First-principles data

compound  space group  system  functional  remark  result
hydroxylated monoclinic HfO2(-111), with 2.3 terminal OH and 2.3 bridging OH per nm²  -  band of the rock of CH3 bonded to C (mixed with the twist of CH2 bonded to C and S; rock of CH2 bonded to C and S; one mode per cell) at the reacting site after the step OH* + EtSH → SEt* + H2O, 1.3 nm² cell  rev-vdW-DF2  not checked against measurements; the product may have lower forms  surface-normal component of the infrared intensity per cell 0.4 km/mol
rhombohedral lanthanum aluminate  -  Ge_i migration, path: the lowest for long-range travel, charge 0  DFT (r2SCAN)  depends on the cell's size; not checked against measurements  diffusion energy barrier 1.90 eV
rock-salt MgO with 1 Nb for Mg and 3 Li for Mg in 16 formula units  -  lowest arrangement found, stress-free, space group Fmm2, pseudocubic axes a ≤ b ≤ c  DFT-LDA  not checked against measurements  unit cell parameter a 4.147 Å; b 4.186 Å; c-axis length 4.186 Å; cell volume per formula unit 18.17 Å^3; maximum deviation of the cell angles from 90° 0.1 deg
reactant complex of the gas-phase oxidative addition Ir(C2H4)(acac) + HI → IrH(C2H4)(acac)I  -  singlet; acac: acetylacetonate  PW6B95-D3(BJ)//ωB97X-D3(BJ)  not checked against measurements  relative enthalpy at 298 K (vs. separated reactants) -112.0 kJ mol⁻¹
NbN (niobium nitride)  P-6m2  Fe diffusing by the vacancy mechanism, replacing nitrogen, with a nitrogen-site vacancy as its partner  PBEsol on r2SCAN geometries  not checked against measurements; activation energies built on it missed their lab check  activation energy for migration within the (001) plane 3.22 eV; upper-bound activation energy for migration in three dimensions 5.30 eV; E_saddle,max (solute hops) − E_min (solute–vacancy pair) 2.13 eV
non-crystalline In–Ga–Zn oxide with [In]:[Ga]:[Zn] = 1:4:1  -  O atom (bonded to 1 In and 2 Ga; to 2 Ga without the defect; 3.13 Å from the defect) at an O vacancy holding one H (charge -1; as H on metal; the missing O was bonded to 3 Ga; nearest metals Ga at 1.5 Å, Ga at 2.1 Å, Ga at 2.4 Å, Ga at 3.7 Å and Ga at 3.8 Å)  HSE06 on r2SCAN geometries  such values missed their lab check; a learned potential made the glass; metals trap two of the electrons, and in HSE06 such forms are almost never as stable as charge +1  electric quadrupole coupling constant C_Q of the O-17 nucleus 5.88 MHz
SiO2/Si(001) interface (model 3)  -  Si dangling bond (backed by three Si, a centre of the Pb family) near the interface, 0.9 Å into the Si from interface 1, total charge +1, reaction: Si-F → bare Si + F in a nearby bond  HISS  one path at one site in one model; not checked against measurements  final-state energy relative to the neutral passivated site and a hole at the Si valence-band maximum 1.36 eV
bulk MnCl2  R-3m  etch reaction MnCl2(s) + 2 THF(g) → MnCl2(THF)2(g)  rev-vdW-DF2//r2SCAN+rVV10  only r2SCAN+rVV10 has a lab check's verdict  overall energy of reaction per atom etched 0.22 eV